Crystal; Space group; Case; Method; Result
Pd2In3; P-3m1; -2.4% uniaxial strain along [0001]; r²SCAN; "density of states within about 0.2 eV of the Fermi energy 0.282 states/eV per atom; strain energy 4.697 meV per atom; uniaxial stress σ (positive in tension) -2.874 GPa"
Ta2Ru; I4/mmm; -; r2SCAN+SOC; "density of states within about 0.2 eV of the Fermi energy 0.889 states/eV per atom; average electron speed at the Fermi level 3.757 10⁵ m/s"
tetragonal CaPtCN; P4/nmm, tetragonal; -; vdW-DF3-opt2; density of states within about 0.2 eV of the Fermi energy 0.211 states/eV per atom
rhombohedral InYO₂ (indium yttrium oxide); R3̄m, rhombohedral; -; r2SCAN-L; "density of states within about 0.2 eV of the Fermi energy 0.218 states/eV per atom; average electron speed at the Fermi level 5.021 10⁵ m/s"
V4AuC2S; P-6m2; -; HSE; density of states within about 0.2 eV of the Fermi energy 0.494 states/eV per atom
tetragonal Ba₂IrAuN (barium iridium gold nitride); P4/mmm, tetragonal; -; HLE17; density of states within about 0.2 eV of the Fermi energy 0.410 states/eV per atom
tetragonal Sc-Ti-Ag compound ScTiAg₈; P4/m, tetragonal; -; optB88-vdW; density of states within about 0.2 eV of the Fermi energy 0.338 states/eV per atom
orthorhombic Ga₄NP₂Sb; Pmm2, orthorhombic; -; rev-vdW-DF2; density of states within about 0.2 eV of the Fermi energy 0.185 states/eV per atom
Mo3Ir; Pm-3n; at 5 GPa; AM05; density of states within about 0.2 eV of the Fermi energy 1.071 states/eV per atom
trigonal LaCu₂P₂ (lanthanum copper phosphide); P3̄m1, trigonal; -; r²SCAN; "density of states within about 0.2 eV of the Fermi energy 0.575 states/eV per atom; ħω_p (directional average) 4.137 eV; ab-plane unscreened plasma frequency 4.214 eV; bare c-axis plasma frequency ω_p,c 3.979 eV; product of resistivity and electron mean free path, averaged over directions 13.74 10⁻¹⁶ Ω m²; resistivity–mean free path product in the basal plane 13.75 10⁻¹⁶ Ω m²"
orthorhombic PdSbAs; Pmn2₁, orthorhombic; -; HISS; density of states within about 0.2 eV of the Fermi energy 0.255 states/eV per atom
vanadium aluminium carbide MAX phase; P6₃/mmc, hexagonal; -; HISS; density of states within about 0.2 eV of the Fermi energy 0.393 states/eV per atom
orthorhombic YScSi₂ (yttrium scandium silicide); Amm2, orthorhombic; -; r2SCAN+SOC; "density of states within about 0.2 eV of the Fermi energy 0.501 states/eV per atom; average electron speed at the Fermi level 4.459 10⁵ m/s"
orthorhombic Pd-Bi compound Pd₃Bi; Pmmn, orthorhombic; -; GGA-PBEsol; density of states within about 0.2 eV of the Fermi energy 0.504 states/eV per atom
cubic Ca-Y-Cu compound CaYCu₄; F4̄3m, cubic; -; LDA; density of states within about 0.2 eV of the Fermi energy 0.597 states/eV per atom
rhombohedral Pd-Cu-Sn compound Pd₂CuSn₄; R3̄m, rhombohedral; +1.8% [0001]/[11̄00] shear strain; GGA-PBEsol; "density of states within about 0.2 eV of the Fermi energy 0.367 states/eV per atom; strain energy 0.809 meV per atom; tangential stress 0.707 GPa"